Calculated properties

[PBE] tetragonal LaCu₂Ge₂ in #139, Ru at the Cu position, 1 in 10: substitution energy = 0.15 eV
[PBE] Ge3Sn in P3m1, As substituting for Ge (next to 1 Ge and 3 Sn), 1 in 27: substitution energy = 0.00 eV
[r²SCAN+rVV10] trigonal ScLuAl₂O₆ in #164, Cl at the O position (site 1 of 3), 1 in 18: substitution energy = 6.01 eV
[PET-OMat-S (machine-learned potential)] cubic TaNbCoAl in #216, W at the Nb position, 1 in 8: substitution energy = -0.08 eV
[PBEsol] trigonal Ga₆N₅P in #156, Ge at the N position (site 2 of 5), 1 in 15: substitution energy = 3.65 eV
[r²SCAN] ordered Hf₀.₄Zr₀.₆S₂, Se at the S position (site 2 of 5) in a sheet, 1 in 20: substitution energy = 0.40 eV
[PBEsol] rhombohedral PtCuAl₄ in #166, Ga at the Al position (10-fold site), 1 in 16: substitution energy = 0.18 eV
[LDA] cubic Co₃NiSi₈ in #221, As at the Si position, 1 in 16 (remark: doubtful: it includes the strain energy of another functional's geometry): substitution energy = 0.80 eV
[LAK] hexagonal TaN in #194, O at the N position, 1 in 18 (remark: doubtful: it includes the strain energy of another functional's geometry): substitution energy = -0.72 eV
[revPBE+D3(BJ)] cubic ordered Sn₀.₂₅Si₀.₇₅C in #215, Ga at the Sn position, 1 in 8 (remark: doubtful: it includes the strain energy of another functional's geometry): substitution energy = 0.01 eV
[SevenNet-l3i5 (machine-learned potential)] orthorhombic ordered Ga₀.₁₂₅Al₀.₈₇₅ in #65, Sn at the Ga position, 1 in 4: substitution energy = 0.37 eV
[PBE] ScInGa2O6 in P-3m1, Ge substituting for Ga, 1 in 6 (remark: doubtful: it includes the strain energy of another functional's geometry): substitution energy = 1.83 eV
[PBE+D3(BJ)] orthorhombic NbMo₃Se₈ in #25, Te at the Se position (site 3 of 4), 1 in 16: substitution energy = 0.61 eV
[r²SCAN+rVV10] marcasite-type RuP2 in Pnnm, Rh substituting for Ru, 1 in 8: substitution energy = 0.26 eV
[r²SCAN] monoclinic ordered TiSi₀.₅Ge₀.₅ in #10, Zn at the Ge position, under +1.5% of biaxial strain in the (001) plane (on the ordered crystal's own axes), 1 in 6 (remark: doubtful: it includes the strain energy of another functional's geometry): substitution energy = 0.16 eV
[r²SCAN] SnSi2O6 in C2, V substituting for Sn, 1 in 4 (remark: doubtful: it includes the strain energy of another functional's geometry): substitution energy = -2.67 eV
[r²SCAN+D3(BJ)-ATM] InScN2 in Cm, C substituting for N (site 2 of 6), 1 in 18 (remark: doubtful: it includes the strain energy of another functional's geometry): substitution energy = 3.52 eV
[PBEsol+D3(BJ)] monoclinic HgP₄ in #14, Si at the P position (next to 2 P), 1 in 24 (remark: doubtful: it includes the strain energy of another functional's geometry): substitution energy = 0.28 eV
[RPBE] tetragonal HfO₂ in #137, Ta at the Hf position, 1 in 8 (remark: doubtful: it includes the strain energy of another functional's geometry): substitution energy = 3.41 eV
[PET-OMat-S (machine-learned potential)] MoWS4 in P-6m2, Cr substituting for W, under +1.6% of biaxial strain in the (0001) plane, 1 in 4 (remark: doubtful: it includes the strain energy of another functional's geometry): substitution energy = 0.70 eV
[PET-MAD-S 1.6 (machine-learned potential)] tetragonal Ti₂CN in #123, vanadium at the Ti position (next to 4 C and 2 N), 1 in 16: substitution energy = 1.21 eV
[PBE+D3] trigonal Ga₅AlAs₆ in #156, Zn at the Ga position (site 3 of 5), 1 in 20 (remark: doubtful: it includes the strain energy of another functional's geometry): substitution energy = 0.55 eV
[PBE] AlB2-type YB₂, Cl at the B position, under -1% of biaxial strain in the (0001) plane, 1 in 16: substitution energy = 1.09 eV
[MACE-MPA-0 (machine-learned potential)] hexagonal RbSn₂AsBr₂ in #187, Se at the Br position, 1 in 8: substitution energy = 0.81 eV